- MgCdSTe (R3m, No. 160), +1% (112̄0) biaxial strain, out-of-plane dimension fixed: PBE (remark: without LO-TO splitting) ω_max(Γ) 247 cm^-1